DFT results

Y2Sc6N (Fm-3m) by SevenNet-0 (machine-learned potential) (remark: without LO-TO splitting) -> top zone-centre optical mode 310 cm^-1
PtPd2Al (No. 69) by PET-MAD-S 1.6 (machine-learned potential) -> formation energy -0.69 eV per atom
Zr4RhGa (No. 97) by HSE12s -> calculated electronic band gap 0.00 eV
HfWVN3 (No. 44) by PBEsol -> formation energy -1.00 eV per atom